Computed values

GePbSi2C3Sn in Cm; HSEsol; E_mix (ref. GeSi3C3Sn and GePb3C3Sn, both Cm) 60.93 meV per atom